Computed values

Q: What does DFT (r2SCAN) give for hafnium oxide (Hf3O5) (space group P-1)?
A: The volume is 12.3 Å³ per atom.